{"compound": "Ga DB backed by three N atoms near the interface of SiO2 with the polar faces of Al0.25Ga0.75N", "system": "0.6 Å into the Al0.25Ga0.75N from interface 1, the metal face, (0001), of Al0.25Ga0.75N against SiO2, total charge 0, reaction: Ga• + H2O → Ga-OH + H", "method": "r2SCAN", "remark": "one path at one site in one model; the released atom ends up bonded, not free; more than one step, with one saddle converged; the products have a lower arrangement; only H's modes are counted, with one too many at the saddle; not checked against measurements", "zero-point energy correction to the forward activation energy, with hydrogen [eV]": -0.180, "zero-point energy of the transition state minus that of the reactant state, with deuterium [eV]": -0.127, "zero-point correction to the reverse barrier with hydrogen [eV]": -0.027, "ΔE_ZPE,rev (D) [eV]": -0.019, "reaction-energy shift from zero-point motion for ¹H [eV]": -0.153, "zero-point energy correction to the reaction energy, with deuterium [eV]": -0.108}
{"compound": "As(Ga)3 dangling-bond defect near the GaAs(110)/HfO2 interface", "system": "1.2 Å into the GaAs from interface 2, the lower (110) face of GaAs against HfO2, total charge 0, reaction: As• + NH3 → As-NH2 + H", "method": "r2SCAN", "remark": "one path at one site in one model; the released atom ends up bonded, not free; more than one step, with one saddle converged; only H's modes are counted, with one too many at the saddle; not checked against measurements", "zero-point energy correction to the forward activation energy, with hydrogen [eV]": -0.160, "zero-point energy of the transition state minus that of the reactant state, with deuterium [eV]": -0.113, "zero-point correction to the reverse barrier with hydrogen [eV]": -0.006, "ΔE_ZPE,rev (D) [eV]": -0.004, "reaction-energy shift from zero-point motion for ¹H [eV]": -0.154, "zero-point energy correction to the reaction energy, with deuterium [eV]": -0.109}
{"compound": "a Si dangling bond (backed by two Si and one O) near the interface of HfO2 on Si(001)", "system": "0.4 Å into the Si from interface 1, the upper (001) face of Si against HfO2, total charge 0, reaction: Si• + NH3 → Si-NH2 + H", "method": "r2SCAN", "remark": "one path at one site in one model; the bonds that change differ from those named; the released atom ends up bonded, not free; the products have a lower arrangement; only H's modes are counted; not checked against measurements", "zero-point energy correction to the forward activation energy, with hydrogen [eV]": -0.262, "zero-point energy of the transition state minus that of the reactant state, with deuterium [eV]": -0.185, "zero-point correction to the reverse barrier with hydrogen [eV]": -0.074, "ΔE_ZPE,rev (D) [eV]": -0.052, "reaction-energy shift from zero-point motion for ¹H [eV]": -0.188, "zero-point energy correction to the reaction energy, with deuterium [eV]": -0.133}
{"compound": "Ge DB (Ge_2Si back-bonded) near SiO2/relaxed Si0.25Ge0.75(001)", "system": "0.5 Å into the Si0.25Ge0.75 from interface 2, total charge 0, reaction: Ge• + HCl → Ge-Cl + H", "method": "r2SCAN", "remark": "one path at one site in one model; a route with other bond changes is lower; only H's modes are counted; not checked against measurements", "zero-point energy correction to the forward activation energy, with hydrogen [eV]": -0.183, "zero-point energy of the transition state minus that of the reactant state, with deuterium [eV]": -0.129, "zero-point correction to the reverse barrier with hydrogen [eV]": -0.023, "ΔE_ZPE,rev (D) [eV]": -0.017, "reaction-energy shift from zero-point motion for ¹H [eV]": -0.160, "zero-point energy correction to the reaction energy, with deuterium [eV]": -0.113}
{"compound": "an O vacancy near the interface of Al2O3 on GaN(0001)", "system": "2.9 Å into the amorphous Al2O3 from interface 2, the N face, (000-1), of GaN against Al2O3, total charge +1, reaction: H in the O vacancy → the vacancy + H on a nearby anion", "method": "r2SCAN", "remark": "one path at one site in one model; the products have a lower arrangement; only H's modes are counted; not checked against measurements", "zero-point energy correction to the forward activation energy, with hydrogen [eV]": -0.082, "zero-point energy of the transition state minus that of the reactant state, with deuterium [eV]": -0.058, "zero-point correction to the reverse barrier with hydrogen [eV]": -0.147, "ΔE_ZPE,rev (D) [eV]": -0.104, "reaction-energy shift from zero-point motion for ¹H [eV]": 0.066, "zero-point energy correction to the reaction energy, with deuterium [eV]": 0.047}
{"compound": "N dangling bond bonded to three Ga in the Al2O3/Al0.25Ga0.75N(0001) interfacial region", "system": "1.0 Å into the Al0.25Ga0.75N from interface 2, the N face, (000-1), of Al0.25Ga0.75N against Al2O3, total charge 0, reaction: N-H → bare N + H on a nearby anion", "method": "r2SCAN", "remark": "one path at one site in one model; only H's modes are counted; not checked against measurements", "zero-point energy correction to the forward activation energy, with hydrogen [eV]": -0.154, "zero-point energy of the transition state minus that of the reactant state, with deuterium [eV]": -0.109, "zero-point correction to the reverse barrier with hydrogen [eV]": -0.133, "ΔE_ZPE,rev (D) [eV]": -0.094, "reaction-energy shift from zero-point motion for ¹H [eV]": -0.021, "zero-point energy correction to the reaction energy, with deuterium [eV]": -0.015}
{"compound": "a Si dangling bond (backed by three Si) near the interface of HfSiO4 on Si(001)", "system": "0.6 Å into the Si from interface 1, the upper (001) face of Si against HfSiO4, total charge 0, reaction: Si-H + H2O → Si-OH + H2", "method": "r2SCAN", "remark": "one path at one site in one model; only H's modes are counted; not checked against measurements", "zero-point energy correction to the forward activation energy, with hydrogen [eV]": -0.143, "zero-point energy of the transition state minus that of the reactant state, with deuterium [eV]": -0.101, "zero-point correction to the reverse barrier with hydrogen [eV]": 0.010, "ΔE_ZPE,rev (D) [eV]": 0.007, "reaction-energy shift from zero-point motion for ¹H [eV]": -0.154, "zero-point energy correction to the reaction energy, with deuterium [eV]": -0.109}
{"compound": "germanium dangling bond back-bonded to three germanium atoms near the interface of SiO2 with Ge(001)", "system": "1.1 Å into the Ge from interface 2, total charge +1, reaction: Ge-H → bare Ge + H in a nearby bond", "method": "r2SCAN", "remark": "one path at one site in one model; the products have a lower arrangement; a carrier stays in the bands, so the reacting atoms have another charge; only H's modes are counted; not checked against measurements", "zero-point energy correction to the forward activation energy, with hydrogen [eV]": -0.059, "zero-point energy of the transition state minus that of the reactant state, with deuterium [eV]": -0.042, "zero-point correction to the reverse barrier with hydrogen [eV]": -0.054, "ΔE_ZPE,rev (D) [eV]": -0.038, "reaction-energy shift from zero-point motion for ¹H [eV]": -0.005, "zero-point energy correction to the reaction energy, with deuterium [eV]": -0.004}
{"compound": "regular O atom near the interface of amorphous SiO2 on rutile SnO2(101)", "system": "0.3 Å into the rutile SnO2 from interface 1, total charge +1, reaction: O-H → H on another O, sought towards the channel's middle", "method": "r2SCAN", "remark": "one path at one site in one model; the reactants have a lower arrangement; only H's modes are counted; not checked against measurements", "zero-point energy correction to the forward activation energy, with hydrogen [eV]": -0.148, "zero-point energy of the transition state minus that of the reactant state, with deuterium [eV]": -0.105, "zero-point correction to the reverse barrier with hydrogen [eV]": -0.141, "ΔE_ZPE,rev (D) [eV]": -0.100, "reaction-energy shift from zero-point motion for ¹H [eV]": -0.007, "zero-point energy correction to the reaction energy, with deuterium [eV]": -0.005}
{"compound": "oxygen vacancy close to the interface between amorphous Al2O3 and (-201) β-Ga2O3", "system": "3.1 Å into the amorphous Al2O3 from interface 1, total charge +2, reaction: H in the O vacancy + H on a nearby anion → the vacancy + H2", "method": "r2SCAN", "remark": "one path at one site in one model; only H's modes are counted, with one too many at the saddle; not checked against measurements", "zero-point energy correction to the forward activation energy, with hydrogen [eV]": -0.086, "zero-point energy of the transition state minus that of the reactant state, with deuterium [eV]": -0.061, "zero-point correction to the reverse barrier with hydrogen [eV]": -0.023, "ΔE_ZPE,rev (D) [eV]": -0.016, "reaction-energy shift from zero-point motion for ¹H [eV]": -0.063, "zero-point energy correction to the reaction energy, with deuterium [eV]": -0.044}
{"compound": "a Si dangling bond (backed by three O) near the interface of SiO2 on Si0.5Ge0.5(001) strained to Si", "system": "3.6 Å into the amorphous SiO2 from interface 2, total charge 0, reaction: Si-H + NH3 → Si-NH2 + H2", "method": "r2SCAN", "remark": "one path at one site in one model; the reactants have a lower arrangement; the products have a lower arrangement; only H's modes are counted; not checked against measurements", "zero-point energy correction to the forward activation energy, with hydrogen [eV]": -0.178, "zero-point energy of the transition state minus that of the reactant state, with deuterium [eV]": -0.126, "zero-point correction to the reverse barrier with hydrogen [eV]": 0.008, "ΔE_ZPE,rev (D) [eV]": 0.005, "reaction-energy shift from zero-point motion for ¹H [eV]": -0.186, "zero-point energy correction to the reaction energy, with deuterium [eV]": -0.131}
{"compound": "vacant O site near the interface of SiO2 on both polar faces of GaN", "system": "3.0 Å into the amorphous SiO2 from interface 1, the Ga face, (0001), of GaN against SiO2, total charge 0, reaction: among the atoms of Si-Si + a free H atom, a step that breaks Ga-O and forms Si-H", "method": "r2SCAN", "remark": "one path at one site in one model; a more direct path may be much lower; the start was held apart, and is no minimum; a doubtful saddle; no saddle lies above both ends; only H's modes are counted; not checked against measurements", "zero-point energy correction to the forward activation energy, with hydrogen [eV]": 0.000, "zero-point energy of the transition state minus that of the reactant state, with deuterium [eV]": 0.000, "zero-point correction to the reverse barrier with hydrogen [eV]": -0.018, "ΔE_ZPE,rev (D) [eV]": -0.012, "reaction-energy shift from zero-point motion for ¹H [eV]": 0.018, "zero-point energy correction to the reaction energy, with deuterium [eV]": 0.012}
{"compound": "O vacancy near the interface of orthorhombic Hf0.5Zr0.5O2(100) on amorphous Al2O3", "system": "0.8 Å into the orthorhombic Hf0.5Zr0.5O2 from interface 1, total charge +1, reaction: H in the O vacancy → the vacancy + H on a nearby anion", "method": "r2SCAN", "remark": "one path at one site in one model; a higher saddle may be missing; the products have a lower arrangement; only H's modes are counted; not checked against measurements", "zero-point energy correction to the forward activation energy, with hydrogen [eV]": 0.062, "zero-point energy of the transition state minus that of the reactant state, with deuterium [eV]": 0.044, "zero-point correction to the reverse barrier with hydrogen [eV]": -0.015, "ΔE_ZPE,rev (D) [eV]": -0.011, "reaction-energy shift from zero-point motion for ¹H [eV]": 0.077, "zero-point energy correction to the reaction energy, with deuterium [eV]": 0.054}
{"compound": "normal Hf-O bond in the near-interface region of HfO2 on In-terminated InP(001)", "system": "3.0 Å into the amorphous HfO2 from interface 1, the upper cation-terminated (001) face of InP against HfO2, total charge 0, reaction: Hf-O + H2 → Hf-H + H-O", "method": "r2SCAN", "remark": "one path at one site in one model; the bonds that change differ from those named; only H's modes are counted, with one too many at the saddle; not checked against measurements", "zero-point energy correction to the forward activation energy, with hydrogen [eV]": -0.023, "zero-point energy of the transition state minus that of the reactant state, with deuterium [eV]": -0.016, "zero-point correction to the reverse barrier with hydrogen [eV]": -0.103, "ΔE_ZPE,rev (D) [eV]": -0.073, "reaction-energy shift from zero-point motion for ¹H [eV]": 0.080, "zero-point energy correction to the reaction energy, with deuterium [eV]": 0.057}